Calculated properties

When a (110)-oriented surface of AlCoNi (F-43m, No. 216) (d_slab = 9.7 Å) is calculated with DFT-PBE, the magnetic moment per atom is 0.42 μ_B/atom.
We ran PBE+D3(BJ) on Al_{Ga} (q = 0) in ordered CuAl0.5Ga0.5S2 (I-4, No. 82) (32-atom host supercell, chemical potentials taken from the elemental phases) (remark: doubtful: it includes the strain energy of another functional's geometry) and found that its ΔEf is -0.88 eV.
We ran PET-OMat-S (machine-learned potential) on Al_{Li} in GaLiMg2 (Fm-3m, No. 225) (1 in every 8 substituted) and found that its energy of substitution is 0.76 eV.
We ran SevenNet-0 (machine-learned potential) on Al2RhRu (P4/mmm, No. 123) and found that its c44 is 74.49 GPa and its Poisson's ratio (Voigt–Reuss–Hill average) is 0.359.